We ran ωB97M-V//PBE0-D3(BJ) on the gas-phase reaction Ru(OAc)3 → Ru(OAc)2 + OAc (remark: not checked against measurements) and found that its enthalpy of bond dissociation at 298 K is 331.1 kJ mol⁻¹, its reaction Gibbs free energy at 298 K and 1 bar is 272 kJ mol⁻¹, its reaction Gibbs free energy at 500 K and 1 bar is 231 kJ mol⁻¹ and its reaction Gibbs free energy at 700 K and 1 bar is 191 kJ mol⁻¹.

When the aqueous cleavage of the In-O bond of In(OH)F(H2O)-OIn(OH)2(H2O) (a cluster model of In2O3) by HF2⁻ (3 further explicit waters, etchant at 1 mol/L, a path on which the metal first binds the new group) is calculated with r2SCAN-D4/SMD//B3LYP-D4 (remark: this method missed its lab check; in ωB97M-V/SMD it lies below a neighboring minimum, so is no barrier from that side; includes the metal's uptake of water; the metal may hold too few waters; forms with a further bridge, which can be much lower, were left out), the free energy of the second transition state (In–O bond breaking) relative to the isolated reactants at 25 °C is -62.8 kJ mol⁻¹.

When aqueous-phase scission of the aluminum–oxygen bond in Al(OH)F(H2O)-OAl(OH)2(H2O) (a molecular model for Al2O3) by HF (extra explicit waters: 3, etchant: 1 M, path: new group binds to the metal first) is calculated with ωB97M-V/SMD//B3LYP-D4 (remark: this method missed its lab check; includes the metal's uptake of water; the metal may hold too few waters; forms with a further bridge, which can be much lower, were left out), the Gibbs energy change ΔG for forming the prereaction complex from the separated reactants at 25 °C is -39.2 kJ mol⁻¹, the Gibbs free energy of the first transition state (Al-F bond formation and H transfer) relative to the separated reactants at 25 °C is 23.3 kJ mol⁻¹, the ΔG of the intermediate vs. separated reactants (bond intact, new ligand other than H2O on the metal, 25 °C) is -72.6 kJ mol⁻¹, the free energy of the second transition state (Al–O bond breaking) relative to the isolated reactants at 25 °C is -22.8 kJ mol⁻¹ and the relative Gibbs energy of the post-reaction complex (25 °C, separated reactants as zero) is -58.6 kJ mol⁻¹.

When the reaction Mo(C6H6)2 → C12H11Mo* + H* (by C-H scission) on clean (001) surface of C54-TiSi2 (1.57 nm² supercell) is calculated with rev-vdW-DF2//r2SCAN+rVV10 (remark: r2SCAN+rVV10 missed its lab check on barriers; a lower, reacted state exists; the saddle may be that of another motion; the slab has a lower form), the surface reaction barrier starting from the adsorbed state is 1.46 eV.

We ran HISS on a-In-Ga-Zn-O (In:Ga:Zn = 5:1:6) containing an O_i defect (site geometry at q = 0: peroxide, O(1)–Zn 2.04 Å, O(1)–In 2.22 Å, O(2)–In 2.36, 2.44, 2.47 Å, EF = EC, ½O2 reference) (remark: a learned potential made the glass; not checked against measurements, and a related check on crystals missed; a single hole may be bound too weakly; one site in one model; includes a lasting rearrangement of the glass) and found that its energy required to form the defect in charge state -1 is 0.05 eV.

We ran HSE06 on near-interface O vacancy in SiO2/GaN(1-100) (interface 2, depth 5.4 Å into a-SiO2, 2 silicon neighbors) (remark: one site in one model; a metastable level; this method missed its lab check; includes rebonding) and found that its vertical CTL from q = +1 to q = 0 with respect to the GaN VBM is 2.53 eV, its lattice relaxation energy following the vertical +1 → 0 transition is 2.27 eV and its 1D configuration coordinate offset ΔQ, charge states +1/0 is 2.9 amu^½ Å.

We ran PBEsol on rescaled r2SCAN geometries on a substrate-free layer, 0.78 nm thick, parallel to the (001) plane of molybdenum disilicide (I4/mmm) (6-atomic-layer slab, Si-terminated on both sides, unrelaxed spacing of 1.29 Å to the subsurface Mo layer, ordered F adlayer of 9.7 atoms/nm² on the top surface) (remark: not checked against measurements) and found that its energy of adsorption per fluorine atom from 1/2 F2, negative when bound, neglecting zero-point vibrations is -4.33 eV.

We ran optB88-vdW//rev-vdW-DF2 on the reaction CHCHC(CHC)CHCH* → CHCHC(CHC)CHC* + H* on Co(0001) (remark: the same calculation in rev-vdW-DF2 missed its lab check) and found that its activation energy from the adsorbed reactant is 0.52 eV.

We ran r2SCAN+rVV10 on the band of the twist of NH2 bonded to Hf and Si (mixed with the wag of NH2 bonded to Hf and Si; 2 modes per cell) at the reacting site before the step N-HfCl3* + NH3 → N-HfCl2(NH2)* + HCl (earlier: HfCl4 binds at N-H and loses Cl as HCl) on β-Si3N4(0001) surface terminated with 6.0 NH2 and 6.0 NH per nm² (cell area 1.5 nm²) (remark: such values missed their lab check in r2SCAN+rVV10) and found that its minimum harmonic wavenumber among the band's modes is 964 cm-1 and its ω_harm (highest mode of the band) is 978 cm-1.

When Na on W's site in 2H-WS2 (P63/mmc) is calculated with DD-RSH-CAM, the highest stable defect charge state is 0.00 e and the lowest thermodynamically stable charge state is -2 e.

We ran ωB97M-V without VV10//ωB97X-D3(BJ) on gaseous AlCl2(OMe) (name: dichloro(methoxo)aluminium) (remark: not checked against measurements) and found that its isotropic static electronic polarizability is 9.86 Å³.

When H at an interstitial site neighboring a substitutional Au atom in silicon (charge -1, spin 1/2, about C1 symmetry, nucleus: Si with 3 Si at 2.32 to 2.34 Å, 1 H at 2.40 Å and 1 Au at 2.41 Å, 4.08 Å from the atom with the most spin) is calculated with r2SCAN on HSE06 geometries (remark: rough, as it's sensitive to the k-mesh; the isotropic part lacks core polarization), the isotropic hyperfine constant a(²⁹Si) is 25.6 MHz and the A_dip(²⁹Si) (A∥ = A_iso + 2A_dip) is 1.76 MHz.